decomposition of surface-bound Ir(CH<sub>2</sub>CHCH<sub>2</sub>)(CO)<sub>3</sub> to surface-bound Ir(CH<sub>2</sub>CHCH)(CO)<sub>3</sub> and H on Ir(111) with 3.1 coadsorbed CH<sub>2</sub>CHCH<sub>2</sub> per nm², in-plane cell area 1.61 nm²
functional: r2SCAN+rVV10//rev-vdW-DF2
remark: the same calculation in rev-vdW-DF2 missed its lab check on clean surfaces' barriers; the barrier may be far too high, as the path may not begin at the reactant's lowest pose; it binds differently on the clean surface
ΔΔE_TS (covered − clean, each vs. gas phase): 0.97 eV

reaction Rh(C2H4)2(acac)* → Rh(C2H4)(acac)* + C2H4* on Rh(111) precovered with 11.4 Al per nm², 1.57 nm² cell, acac: acetylacetonate
functional: optB88-vdW//rev-vdW-DF2
remark: the same calculation in rev-vdW-DF2 missed its lab check on clean surfaces' barriers; the layer has a lower arrangement that the search missed; the barrier may be far too high, as the path may not begin at the reactant's lowest pose; the surface itself rearranges; the search may have missed a lower arrangement of the layer; the clean surface's value is doubtful; it binds differently on the clean surface
ΔΔE_TS (covered − clean, each vs. gas phase): -1.61 eV